Computed values

When the Si₂Ta₃Ti (130) surface (Cmmm) is calculated with PBEsol, the E_surf is 2.8 J/m^2.